Simulation summary

[DFT-PBEsol] Sr2CdPAs (space group Cmc2_1), (100) facet, d_slab = 8.7 Å: surface energy σ = 0.95 J/m^2
[DFT-PBEsol] Sc3NbPd12 (space group P4/mmm), neutral scandium-on-palladium antisite defect (ScPd) (site 1 of 5), 32-atom supercell: near-Fermi-level density of states (DOS, window half-width ≈ 0.4 eV) = 0.362 states/eV per atom
[DFT-HSE06] Sc2C3N6 (space group R-3c), germanium atom occupying a carbon lattice site (GeC), 1 of 12 replaced: theoretical width of the largest electronic gap close to E_F = 4.091 eV, theoretical energy gap between occupied and unoccupied states = 4.091 eV
[DFT-PBEsol] Rb4Hg2O (space group C2/m), (110) facet, d_slab = 12.3 Å: near-Fermi-level density of states (DOS, window half-width ≈ 0.2 eV) = 0.441 states/eV per atom
[vdW-DF3-opt1] Ag5Al4 (space group I4/mmm), (110) facet, d_slab = 12.3 Å (remark: doubtful): near-Fermi-level density of states (DOS, window half-width ≈ 0.2 eV) = 0.317 states/eV per atom
[TM] YCuAl2 (space group C2/m): near-Fermi-level density of states (DOS, window half-width ≈ 0.4 eV) = 0.522 states/eV per atom
[OFR2] Hf3Rh4In (space group R-3m), neutral oxygen in an interstitial position (O_i), 32-atom cell, chemical potentials of the pure elements (remark: doubtful: it includes the strain energy of another functional's geometry): ΔE_f = -3.32 eV
[DFT-r2SCAN] MnNi2Zn (space group I4/mmm), (100) facet, d_slab = 5.6 Å: net magnetic moment μ = 1.22 Bohr magnetons per atom